DFT results

Task: estimate the GGA-PBEsol result for Ba$_{2}$Pt$_{3}$ [#64].
Answer: bulk modulus 81 GPa

Q: What does HSE06 hybrid DFT give for Ga$_{2}$TeSe$_{4}$ [#87]?
A: The bulk modulus is 15 GPa.

Task: estimate the GGA-PBEsol result for LaZnSi [#63].
Answer: bulk modulus 84 GPa

Q: What does GGA-PBEsol give for ordered Sr$_{0.5}$Ca$_{0.5}$S$_{2}$ [#125]?
A: The bulk modulus is 58 GPa.

Q: What does SevenNet-l3i5 (machine-learned potential) give for Ca$_{2}$AsH [#129]?
A: The bulk modulus is 43 GPa.

Task: estimate the PET-OMat-S (machine-learned potential) result for MnCuPt8Pd6 [Cmmm].
Answer: bulk modulus 186 GPa

Task: estimate the vdW-DF3-opt1 result for MgTiTa [#129].
Answer: bulk modulus 82 GPa

Q: What does GGA-PBEsol give for PtNi$_{2}$B [#63]?
A: The bulk modulus is 254 GPa.

Task: estimate the PET-MAD-S 1.6+D3(BJ) (machine-learned potential) result for NaAg$_{4}$Cl$_{5}$ [#139].
Answer: bulk modulus 45 GPa

Task: estimate the PET-MAD-S 1.6 (machine-learned potential) result for CaMg$_{5}$Cu$_{2}$ [#71].
Answer: bulk modulus 41 GPa

Q: What does MACE-MPA-0 (machine-learned potential) give for CuRe$_{2}$Co$_{3}$Si$_{3}$ [#38] (remark: doubtful: it relaxed to a cell whose proportions differ from the given one's by over 8%)?
A: The bulk modulus is 222 GPa.

Q: What does rVV10 give for Sn2Pt2SSe7 [Cm]?
A: The bulk modulus is 42 GPa.